* a-SiO₂ with an OH site density of 4.1 sites/nm², (1,3-cyclohexadiene)(p-cymene)ruthenium adsorbed on a full inhibitor layer of (dimethylamino)trimethylsilane (bound by SiMe3(NMe2) + H* → SiC3H9* + C2H7N; 2.8 per nm²), less one molecule per cell,, lateral cell area: 1.45 nm²: ωB97M-V//r2SCAN+rVV10 (remark: not checked against measurements; one patch of a glass that a learned potential made; the slab has a lower form) adsorption energy for molecular (undissociated) adsorption, negative if favourable -1.06 eV